Task: estimate the r2SCAN meta-GGA result for Al-doped Σ7 (321)[-111] symmetric tilt grain boundary in fcc Ir (substitutional at the most compressed Ir site, one solute per 0.83 nm²) (remark: this method missed its lab check).
Answer: segregation energy ΔE_seg from a bulk Ir substitutional site (negative if bound) 0.16 eV

Task: estimate the r2SCAN meta-GGA result for Ni at the coincidence interface of Ir(111) with N-terminated TiN(111) (substituting on the most compressed Ir site, one solute atom per 1.02 nm², matched at 16:13 surface cells, rotated by 13.9°, TiN strained by 0.8% and 0.8%) (remark: not checked against measurements; an idealized interface, with no sites tried inside the TiN).
Answer: segregation energy ΔE_seg from a bulk Ir substitutional site (negative if bound) -0.35 eV